Calculated properties

Formula; Symmetry; Theory; Result
tetragonal CaBaGe; P4/nmm; r2SCAN meta-GGA; "⟨q_Bader⟩(Ba) 1.15 e; ⟨q_Bader⟩(Ca) 1.28 e; ⟨q_Bader⟩(Ge) -2.43 e"
orthorhombic Al4BaO7; Pnma; r2SCAN meta-GGA; "⟨q_Bader⟩(Ba) 1.65 e; ⟨q_Bader⟩(Al) 2.57 e; ⟨q_Bader⟩(O) -1.70 e"
monoclinic GaZn2Cu6; C2/m; r2SCAN meta-GGA; "⟨q_Bader⟩(Cu) -0.09 e; ⟨q_Bader⟩(Zn) 0.21 e; ⟨q_Bader⟩(Ga) 0.11 e"
orthorhombic indium sulphide; Imm2; r2SCAN+rVV10; "⟨q_Bader⟩(In) 1.32 e; ⟨q_Bader⟩(S) -0.88 e"